DFT (PBEsol) gives vanadium dioxide (VO₂) in P4₂/mnm (at the lattice parameters of NbO₂) an average nearest-neighbor distance of 1.931 Å and an average distance from the V site to its 6 nearest neighbors of 2.019 Å.
AM05 gives In3Ga2AlN6 in Cm an electron effective mass of 0.09 mₑ.